KLi2P (space group Fm-3m) | DFT-LDA (remark: doubtful: it includes the strain energy of another functional's geometry) | E_form: -0.52 eV/atom
AgAu5Ga2 (space group I4/mmm, #139) | PET-MAD-S 1.6 (machine-learned potential) (remark: doubtful: it relaxed to a cell whose proportions differ from the given one's by over 8%) | E_form: -0.03 eV/atom
NaAgS (space group Cmme) | r2SCAN meta-GGA | E_form: -0.74 eV/atom
CaLiNi2Zn2 (space group P-3m1, #164) | DFT-LDA (remark: doubtful: it includes the strain energy of another functional's geometry) | E_form: -0.14 eV/atom
Hf3N4V (space group P-6m2, #187) | DFT (PBEsol) | E_form: -1.58 eV/atom
IrNb3Pd2 (space group P4/mmm, #123) | r2SCAN meta-GGA | E_form: -0.42 eV/atom
As2O5Si (space group Cmc2_1, #36) | DFT (PBEsol) | E_form: -1.76 eV/atom
Al2As4BeSi (space group I-42m, #121) | AM05 (remark: doubtful: it includes the strain energy of another functional's geometry) | E_form: -0.27 eV/atom
Br6KPbTl (space group P312, #149) | SevenNet-l3i5+D3(BJ) (machine-learned potential) | E_form: -1.12 eV/atom
AgRh2Sc (space group P4/mmm, #123) | DFT (PBEsol) | E_form: -0.44 eV/atom
As2Cu2Zr (space group P-3m1, #164) | MACE-MPA-0 (machine-learned potential) | E_form: -0.47 eV/atom
Al3Fe5 (space group Im-3m, #229) | r²SCAN+rVV10 | E_form: -0.13 eV/atom
Cu2Nb6NiPt3 (space group C2/m, #12) | vdW-DF2 | E_form: -0.32 eV/atom
Hf2S2Se4Ti (space group C2/m, #12) | r²SCAN-L (remark: doubtful: it includes the strain energy of another functional's geometry) | E_form: -1.49 eV/atom
AlBSe4Zn (space group I-4, #82) | OFR2 | E_form: -0.59 eV/atom
CuInLaPd (space group R3m, #160) | PET-OMat-S (machine-learned potential) | E_form: -0.52 eV/atom